DFT results

F_O defect in melt-quenched amorphous InGaZnO4 (quench rate: 3 K/ps), charge -1, as a fluoride ion, with two electrons trapped near it, with F bonded to Zn at 1.93 Å, Ga at 2.09 Å | r²SCAN (remark: a learned potential made the glass) | highest harmonic vibrational frequency of the defect atoms (host fixed): 405 cm⁻¹ | Bader charge on that F atom: -0.81 e
interstitial C at the asymmetric 31° grain boundary (-5 -3 4)/(-3 2 1) in θ-CuAl2, site ranked 50 of 95 from the most stable by a learned potential, 0.91 solute atoms per nm² | LAK + Landauer transport (remark: the same calculation in r2SCAN missed its lab check on pure metals' clean boundaries) | increase in resistance-area product over the clean boundary: 0.126 fΩ m² | areal resistance: 1.16 fΩ m² | mean electron reflectivity seen from the (-5 -3 4) grain: 52.6 % | mean electron reflectivity seen from the (-3 2 1) grain: 51.1 % | areal Landauer conductance: 0.4472 ×10¹⁵ S/m²
wet-etch step in which HF and H3O⁺ in water jointly break the In-O bond of the In2O3 cluster model InF2(H2O)-OIn(OH)2(H2O), 3 additional H2O treated explicitly, pre-associated etchant at 1 mol dm⁻³, initial addition of the new group to the metal as an alternative to the lowest route found | ωB97M-V/SMD//B3LYP-D4 (remark: this method missed its lab check; the metal has fewer neighbors than in many solids, so may react far more easily than its film; the metal may hold too few waters; ωB97M-V's barriers on metals are below measured ones; forms with a further bridge, which can be much lower, were left out) | maximum Gibbs energy rise from the reactants or any minimum to a later transition state at 25 °C: 70.7 kJ/mol
Al-substituted polar orthorhombic Hf0.5Zr0.5O2 with Al on 6.25% of cation sites and 1.56% of the O sites vacant to compensate it, 0 GPa, Hf15Zr15Al2O63 quasirandom supercell, single configuration, single domain, 1-axis on the long axis, 3-axis on the polarization vector as defined from cubic fluorite | LDA (remark: not checked against measurements) | piezoelectric coefficient e33: -1.49 C m⁻² | piezoelectric coefficient e31: -1.29 C m⁻² | piezoelectric coefficient e32: -1.56 C m⁻² | piezoelectric coefficient e15: -0.26 C m⁻² | piezoelectric coefficient e24: 0.96 C m⁻²
monoclinic P21/c Hf0.5Zr0.5O2 co-doped with La (12.5%) and Ta (12.5%) on the cation sublattice, stress-free, Hf12Zr12La4Ta4O64 SQS supercell, one configuration | HSE06 on r²SCAN+rVV10 geometries (remark: not checked against measurements) | theoretical E_gap (counting any defect levels): 4.86 eV
W(NtBu)2(NMe2)2 adsorbed on amorphous Si3N4 with 4.3 NH2 and 4.3 NH per nm², coverage 0.43 per nm², intact | r²SCAN+rVV10 (remark: partly dissociated, with a bond stretched by over 18%; one small patch, and a learned potential made the glass; the surface is metastable, as it has a lower form; a bond of the surface opens) | E_def(surface): 2.62 eV | adsorbate preparation energy: 1.94 eV | adsorbate-slab interaction energy, excluding deformation energies: -5.99 eV | dispersion component of the adsorption energy from the nonlocal correlation functional: -1.01 eV
SnS monolayer (SnS structure type), at -4% biaxial strain, uniform polarization reversal at fixed lattice, s is the path length over all atoms | r²SCAN+rVV10 (remark: not checked against measurements) | energy difference ΔE from the initial state, evaluated at s = 0.09 Å: 6.5 meV per 4-atom cell | energy difference ΔE from the initial state, evaluated at s = 0.22 Å: 28.3 meV per 4-atom cell | energy difference ΔE from the initial state, evaluated at s = 0.33 Å: 36.0 meV per 4-atom cell | energy difference ΔE from the initial state, evaluated at s = 0.39 Å: 35.2 meV per 4-atom cell | energy difference ΔE from the initial state, evaluated at s = 0.47 Å: 33.5 meV per 4-atom cell
chlorine-passivated silicon (110) surface, reaction SiH4(g) + Cl* → SiH3* + HCl(g) (exchange with a surface group; the two bonds swap partners) at a surface Si atom, surface cell area 1.25 nm² | ωB97M-V//r²SCAN+rVV10 (remark: not checked against measurements; includes the strain of a crowded layer) | barrier height referenced to the adsorbed state: 3.77 eV | E_TS relative to separated reactants: 3.58 eV | ΔE‡_rev (adsorbed products): 3.16 eV | overall activation energy, largest rise from any state to a later one, with desorption included: 3.77 eV
gas-phase reaction RhF → Rh + F | a collision-limit estimate on CCSD(T)//PBE0-D3(BJ) (remark: not checked against measurements; spin-orbit coupling is treated only roughly; a ground state's spin is unsure; the program warned about an electronic state) | upper-bound log10 k(p→∞) at 200 °C, with k in s⁻¹: -31.8 | upper-bound log10 k(p→∞) at 300 °C, with k in s⁻¹: -23.6 | upper-bound log10 k(p→∞) at 400 °C, with k in s⁻¹: -17.9
amorphous phase of In-Ga-Zn-O with 3:2:1 cation stoichiometry, O atom (bonded to 2 In and 1 Ga at 1.88 to 2.24 Å), quenched sample no. 1, free of defects | LAK on r²SCAN geometries (remark: such values missed their lab check; a learned potential made the glass) | nuclear quadrupole coupling constant C_Q of ¹⁷O: 4.93 MHz
ZrSiO4 [I41/amd], vacancy of O, in its lowest form at each charge | HSE06 (remark: the supercell may bias an open shell's anisotropy; not checked against measurements) | minimum eigenvalue of the elastic dipole tensor P(q = -1), electron chemical potential at the VBM (positive for a defect that expands the host): -4.6 eV | middle of the three eigenvalues of the elastic dipole P, charge state q = -1, Fermi level pinned at the VBM, P > 0 for expansion: 1.9 eV | most positive principal value of the elastic dipole tensor for charge state -1, Fermi level pinned at the VBM (positive for an expansive defect): 3.5 eV
4H-SiC [P63mc], Sn migration by the interstitial mechanism, path: the lowest for long-range travel within one plane, charge +2 | HSE06 (remark: a rival form or path lies close; not checked against measurements) | lowest principal value of the migration dipole tensor, P_saddle − ⟨P_ground⟩ with the ground state averaged over its orientations (positive when it dilates the lattice): -9.9 eV | second-largest eigenvalue of the migration dipole tensor P_sad − ⟨P_gs⟩, ground state averaged over its orientations, positive sign for dilation: -2.6 eV | largest principal value of the saddle-point elastic dipole tensor relative to the orientationally averaged ground-state dipole tensor (positive for lattice expansion): 22.0 eV
short-circuited ZrB2(0001)/Al0.75Sc0.25N(0001)/ZrB2(0001) capacitor with a wurtzite film and Zr-terminated electrodes, 8-cation-plane alloy film, zigzag-chain minority-cation order, AlB2-type ZrB2 strained to match, abrupt contacts, single-domain state | PBEsol with a finer k-mesh on r²SCAN+rVV10 geometries (remark: the same calculation in HSE06 missed its lab check; carriers spilled into the film in r2SCAN+rVV10, so barriers and fields reflect a pinned band edge, not the interface) | electron Schottky barrier height with polarization pointing away from the interface: -0.06 eV | electron Schottky barrier height with polarization pointing toward the interface: 1.65 eV | Schottky barrier for holes Φ_Bp (P away from the contact): 3.79 eV | Φ_p (P pointing toward the interface): 2.08 eV
amorphous phase of In-Ga-Zn-O with 2:3:1 cation stoichiometry, Zn atom (bonded to 3 O; to 4 O without the defect; 2.53 Å from the defect) at an O vacancy holding one H (charge -1; as H on metal; the missing O was bonded to 2 In, 1 Ga and 1 Zn; nearest metals In at 1.5 Å, In at 1.8 Å, In at 2.6 Å, In at 2.8 Å and Ga at 3.4 Å) | r²SCAN (remark: such values missed their lab check; a learned potential made the glass; metals trap two of the electrons, and in HSE06 such forms are almost never as stable as charge +1) | zinc-67 quadrupolar coupling C_Q: 50.2 MHz | electric field gradient asymmetry parameter: 0.55
amorphous In-Zn mixed oxide with a molar In-to-Zn ratio of 2:1, O atom (bonded to 4 In at 2.13 to 2.38 Å), quenched sample no. 2, free of defects | HSE06 on r²SCAN geometries (remark: such values missed their lab check; a learned potential made the glass) | nuclear quadrupole coupling constant C_Q of ¹⁷O: 1.89 MHz
tetragonal BaNi2P4 [I4/mmm, #139], r²SCAN geometry | GGA-PBEsol | ⟨v_F⟩: 5.12 ×10⁵ m/s
pair of neutral K and V atoms in vacuum, lowest-lying state found, central collision (b = 0), energy in the centre-of-mass frame | scalar-relativistic LDA (remark: not checked against measurements) | distance of closest approach at 1000 eV: 0.4792 Å | distance of closest approach at 3000 eV: 0.319 Å
adsorbed cyclo[CH2CH2CH2CHCH] on the Al-terminated RuAl(100) surface | optB88-vdW//rev-vdW-DF2 (remark: the same calculation in rev-vdW-DF2 missed its lab check) | adsorption energy E_ads (negative = bound): -1.14 eV | E_f (vs. CH4(g), H2(g)): 3.66 eV
wurtzite AlN with Zn on 8.33% of the cation sites and Zr on 8.33% of the cation sites, (0001) film at -1% biaxial strain, one quasi-random Al40Zn4Zr4N48 cell | LDA (remark: the same calculation in r2SCAN+rVV10 missed its lab check) | electronic dielectric constant in the basal plane: 5.03 | ε_∞,∥: 5.37
a free-standing (100) film of 8 cation layers cut from tetragonal (P42/nmc) HfO2, indexed on a 3.6 × 3.6 × 5.2 Å cell, with 1 × (3 O replaced by 2 N) on each face per 37 Å² cell | LDA on r²SCAN+rVV10 geometries (remark: not checked against measurements; it may have no barrier to the lower form; rough, as the bare film leaves this phase; only metastable) | ΔE_rxn for the bare film reacting with NH3 to release H2O, per 3 O exchanged for 2 N (negative = exothermic): 5.024 eV
reaction Ir(acac)3* → Ir(CH3C(O)CC(CH3)O)(acac)2* + H* on Ir(111) precovered with 23.6 B per nm², 1.61 nm² cell, acac: acetylacetonate | harmonic transition-state theory on optB88-vdW//rev-vdW-DF2 (remark: the same calculation in rev-vdW-DF2 missed its lab check on clean surfaces' barriers; the surface itself rearranges; the layer rearranges into a higher form than its reference, and a lower one may exist; the search may have missed a lower arrangement of the layer) | log10 k_b (s⁻¹ per site, unit coverages) at 300 °C: -26.5
gas-phase dissociation GeMe(OH)⁻ → GeMe + OH⁻ | ωB97M-V//ωB97X-D3(BJ) (remark: not checked against measurements) | dissociation energy at 0 K: 2.90 eV
clean Ru(0001), Cl atom (bonded to Nb) of intact adsorbed NbCl5, θ = 0.99 nm⁻² | r²SCAN ΔSCF on r²SCAN+rVV10 geometries (remark: not checked against measurements; a charge-transfer final state, so the main line may lie higher) | Cl 2p3/2 binding energy shift relative to Cl bonded to Nb in gas-phase NbCl5 (2.27 Å from its heavy neighbor), with the adsorbate-free surface's work function added: -3.63 eV | final-state (screening) part of the Cl 2p3/2 shift (relative to Cl bonded to Nb in gaseous NbCl5, 2.27 Å from its heavy neighbour, after adding the adsorbate-free surface's work function): -1.98 eV
atomic O adsorbed on bare Si0.5Ge0.5(100), with buckled dimers (p(2×2)), coverage 0.82 per nm² | rev-vdW-DF2//r²SCAN+rVV10 (remark: the same calculation in r2SCAN+rVV10 missed its lab check; one random arrangement of the alloy; a bond of the surface opens) | adsorption energy (negative if bound): -6.74 eV | ΔE_ads relative to ½ O2(g): -3.66 eV
orthorhombic PbZrO3, Ag_Pb, 4h site, CN = 8 (O), d_avg = 2.73 Å | DD-RSH-CAM (remark: this charge state isn't settled) | minimum Ag–O interatomic distance in charge state +1: 1.96 Å | Ag off-site displacement, q = +1: 1.31 Å | minimum Ag–O interatomic distance in charge state -1: 2.50 Å | Ag off-site displacement, q = -1: 0.09 Å | minimum Ag–O interatomic distance in charge state -3: 2.92 Å | Ag off-site displacement, q = -3: 0.70 Å
clean Mo(110), (diisopropylamino)silane adsorbed on a full inhibitor layer of butanethiol (bound by BuSH → C4H9S* + ½ H2; 5.9 per nm²), less one molecule per cell,, 1.54 nm² surface unit cell | r²SCAN+rVV10 (remark: not checked against measurements) | molecular E_ads, negative for exothermic adsorption: -0.40 eV
surface reaction SiF2I* → SiF2* + I* on the Si-terminated IrSi(011) surface (axes b < a < c) | harmonic transition-state theory on optB88-vdW//rev-vdW-DF2 (remark: the same calculation in rev-vdW-DF2 missed its lab check on barriers) | log10(k_f/s⁻¹) at 200 °C: 11.4 | log10(k_f/s⁻¹) at 300 °C: 11.5 | log10(k_f/s⁻¹) at 400 °C: 11.6 | log10 k_b (s⁻¹ per site, unit coverages) at 300 °C: 7.1
amorphous Al2O3 (bare surface), etch step HCl(g) → Cl (on 1 Al) + H (on 1 O) (HCl splitting its H-Cl bond, starting over Al and O), 1.11 nm² supercell | HSE06-D3(BJ)//r²SCAN+rVV10 (remark: not checked against measurements; one patch of a glass that a learned potential made) | pre-reaction adsorption energy (negative = favorable): -0.60 eV | product energy relative to the separated reactants: -2.39 eV
zinc-blende GaAs [F-43m], Hf on Ga's site, charge +1 | r²SCAN | ⟨q_Bader⟩ over 4 As atoms at 2.6 Å from the defect centre: -0.92 e | ⟨q_Bader⟩ over 12 Ga atoms at 4.1 Å from the defect centre: 0.67 e | QTAIM charge of a single As atom 4.7 Å away from the defect centre: -0.66 e
gas-phase dissociative ionization e⁻ + Nb(O)Me3 → NbMe3 + O⁺ + 2 e⁻ | B2GP-PLYP-D3(BJ)//ωB97X-D3(BJ) (remark: not checked against measurements) | 0 K thermochemical threshold energy: 21.94 eV
Al/Ir-terminated IrAl(110) with one Ir atom 4.4 Å below the surface replaced by Sb | BEEF-vdW on rescaled rev-vdW-DF2 geometries (remark: the same calculation in rev-vdW-DF2 missed its lab check on pure metals) | substitutional incorporation energy (Sb source: gaseous SbH3 minus 3/2 H2, Ir sink: crystalline Ir): 3.40 eV
vacancy-compensated Zn-doped wurtzite GaN (Zn on 12.5% of cation sites, vacancies on 4.17% of N sites), stress-free, Ga42Zn6N46 SQS supercell, one configuration | GGA-PBEsol (remark: not checked against measurements) | ε_⊥^S (static, E ⊥ c): 10.43 | κ_33 (static, fixed strain): 11.48